Computed values

Crystal; Case; Method; Remark; E_C − ε(+2/0) with each charge state at its lowest-energy site [eV]
V_O in a-InGaZnO4; 168-atom supercell, sample 4; HISS; "a learned potential made the glass; not checked against measurements"; 0.00